First-principles data

When antipolar orthorhombic (Pbca) ZrO2 doped with 3.12 cat.% Zn, charge-compensated by oxygen vacancies on 1.56% of the O sites (clamped to the polar phase's (001) plane at -2% biaxial strain, in its own lowest orientation, one quasi-random Zr31ZnO63 cell) is calculated with r2SCAN+rVV10, the average effective coordination number of Zn is 5.7, the average bond length of Zn is 2.142 Å, the average effective coordination number of Zr is 6.7, the average bond length of Zr is 2.145 Å, the average effective coordination number of O is 3.4 and the average bond length of O is 2.143 Å.
We ran r2SCAN+rVV10 on w-ZnO:Co with Co at 4.17% of cation sites (stress-free, one quasi-random Zn46Co2O48 cell) and found that its average effective coordination number of Zn is 4.0, its average bond length of Zn is 1.966 Å, its average effective coordination number of Co is 4.0, its average bond length of Co is 1.970 Å, its average effective coordination number of O is 4.0 and its average bond length of O is 1.967 Å.